First-principles data

Within HISS, Li on Ga's site in wurtzite GaN (P63mc) (net spin 1 μB at charge -1 and 0 μB at charge -2) (remark: from an extrapolated curve; such barriers missed their lab check, and real ones can be far lower) is found to have a classical capture barrier from the configuration-coordinate curves (hole capture at charge -2) of 0.23 eV.
Within r2SCAN, the Se_N defect in beta-silicon nitride (3-coordinate N site, mean N–Si bond length 1.74 Å, spin-only moments 0 μB (charge +1) and 1 μB (charge 0), charge 0 in a higher-lying local minimum) (remark: one charge is never the lowest (negative U); from an extrapolated curve; such barriers missed their lab check, and real ones can be far lower) is found to have a classical capture barrier from the configuration-coordinate curves (electron capture at charge +1) of 0.00 eV, a Marcus capture barrier (electron capture at charge +1) of 0.02 eV and a Marcus capture barrier (hole capture at charge 0) of 0.96 eV.
Within HISS, N on O's site in monoclinic HfO2 (P21/c) (on the O site with 3 Hf neighbours at a mean 2.08 Å, net spin 1 μB at charge +2 and 0 μB at charge +1, in a metastable form at charge +2) (remark: one charge is never the lowest (negative U); such barriers missed their lab check, and real ones can be far lower) is found to have a classical capture barrier from the configuration-coordinate curves (electron capture at charge +2) of 1.76 eV and a Marcus capture barrier (electron capture at charge +2) of 1.47 eV.
A V_Si-Ga_Si pair in c-silicon (total spin moment of 0 μB in the +1 charge state and 1 μB in the 0 charge state) was studied in HISS (remark: the carrier changes its orbital on the way; from an extrapolated curve; such barriers missed their lab check, and real ones can be far lower), where its classical capture barrier from the configuration-coordinate curves (electron capture at charge +1) equals 1.63 eV.
The Mo_Si defect in 4H-silicon carbide (P6_3mc) (Si_k site, net magnetic moment 0 μB when the charge is +2 and 1 μB when it is +1) was studied in r2SCAN (remark: such barriers missed their lab check, and real ones can be far lower), where its classical capture barrier from the configuration-coordinate curves (hole capture at charge +1) equals 0.00 eV and its Marcus capture barrier (hole capture at charge +1) equals 0.00 eV.
Vanadium substituting for Ga in IGZO (InGaZnO4) (P2/m) (cation-ordered cell, M = 1 μB at charge +1, M = 2 μB at charge 0) was studied in r2SCAN (remark: the carrier changes its orbital on the way; one charge would lose its carrier to a band; such barriers missed their lab check, and real ones can be far lower), where its classical capture barrier from the configuration-coordinate curves (hole capture at charge 0) equals 0.30 eV.
A V_O-Sn_Si pair in α-quartz silicon dioxide (total spin moment of 0 μB in the +2 charge state and 1 μB in the +1 charge state) was studied in HSE06 (remark: it has rearranged away from the named sites; one charge is never the lowest (negative U); an unsure charge correction; one vibration describes it poorly; such barriers missed their lab check, and real ones can be far lower), where its classical capture barrier from the configuration-coordinate curves (hole capture at charge +1) equals 0.00 eV and its Marcus capture barrier (hole capture at charge +1) equals 0.02 eV.